Simulation summary

formula, space group, theory, G-modulus [GPa], elastic modulus (E) [GPa]
tetragonal LaRh2B2, No. 139, GGA-PBEsol, 83, 206
tetragonal CsB3H, No. 139, GGA-PBEsol, 21, 52